Computed values

Calculations on a substitutional P impurity at the S site (P_S) (site 1 of 2) in 4H-SnS2 (sublattice concentration 1/16) with PBE+D3(BJ) yield a total magnetic moment per cell of 1 Bohr magnetons and a largest local magnetic moment (spin contribution) of 0.222 Bohr magnetons.
Calculations on a sheet of TiSn2S3Se3 with GGA-PBE (remark: doubtful) yield a conduction band minimum below the vacuum level of 5.80 eV.
With PET-OMAD-S+D3(BJ) (machine-learned potential), we obtain for In6SbP3As2 (P3m1) a cell volume per atom of 26.9 Å3/atom.
Calculations on a two-dimensional crystal of AlN (aluminum nitride) with r²SCAN yield a conduction band minimum below the vacuum level of 2.09 eV.